compound; symmetry; system; method; remark; result
CsTiI3; P63/mmc; -1% biaxial strain in the (10-10) plane; r2SCAN meta-GGA; doubtful: the cells may be in different spin or electronic states, so their differences needn't come from the stated change; average DOS within approximately ±0.2 eV of the Fermi level 0.497 states/eV per atom
AuPd2CuSn2; P3m1; +1% uniaxial strain along [1-100]; r²SCAN+D3(BJ)+SOC; -; "average DOS within approximately ±0.2 eV of the Fermi level 0.281 states/eV per atom; energy difference ΔE with respect to the unstrained lattice -0.566 meV per atom; σ (uniaxial, tension positive) -1.092 GPa"
PdSnTe3Se; P3m1, trigonal; +1.5% biaxial strain in the (0001) plane; r2SCAN meta-GGA; -; "average DOS within approximately ±0.2 eV of the Fermi level 0.395 states/eV per atom; energy difference ΔE with respect to the unstrained lattice 3.260 meV per atom; mean in-plane stress (negative in compression) 1.253 GPa"
tetragonal rutile VO2; -; -; GGA-PBEsol; -; "average DOS within approximately ±0.2 eV of the Fermi level 0.503 states/eV per atom; spin polarization ratio near the Fermi energy 82.94 %; maximum local spin moment 1.015 μB"
Cu2CaAs2; P4/nmm, tetragonal; -; PBEsol+SOC; -; average DOS within approximately ±0.2 eV of the Fermi level 0.289 states/eV per atom
CuPtCo2; Pmmm, orthorhombic; -; r2SCAN meta-GGA; -; "average DOS within approximately ±0.2 eV of the Fermi level 0.728 states/eV per atom; Fermi-surface average of vF 3.726 10⁵ m/s; spin polarization ratio near the Fermi energy -59.84 %; maximum local spin moment 2.086 μB; element-resolved orbital moment for the most magnetic element 0.082 μB"
NpAsTe; P4/nmm, tetragonal; +1% uniaxial strain along [001]; GGA-PBEsol; -; "average DOS within approximately ±0.2 eV of the Fermi level 2.598 states/eV per atom; spin polarization ratio near the Fermi energy 92.51 %; maximum local spin moment 3.412 μB; energy difference ΔE with respect to the unstrained lattice 0.384 meV per atom; σ (uniaxial, tension positive) 0.689 GPa"
Pt2Ge3Se5; R-3m, rhombohedral; -; r²SCAN+rVV10; doubtful; average DOS within approximately ±0.2 eV of the Fermi level 0.418 states/eV per atom